Formula	Symmetry	System	Method	Result
Ti₂Pt₂Pd(100)	P4/mbm, No. 127	3.6 Å thin film	PBEsol	calculated band gap 0.00 eV
Ba₂Ag₂CoO₂Se₂	I4/mmm, No. 139	-	HSE06	magnetic moment 0.33 μB per atom